Mo (Im-3m, cubic), brittle cleavage along a (100) sheet of Cr solutes occupying Mo lattice sites, 2.52 Cr atoms/nm² (1 per 4 primitive surface cells), charge-neutral supercell, cleaved between atomic layers 1.58 Å apart
functional: r2SCAN meta-GGA
remark: this method missed its lab check; r2SCAN probably overstates the clean faces' magnetism
E_seg per Cr atom (bulk → relaxed cleavage surface, negative values weaken cohesion): -0.98 eV
relative change in relaxed work of separation with respect to the pure crystal: -5.8 %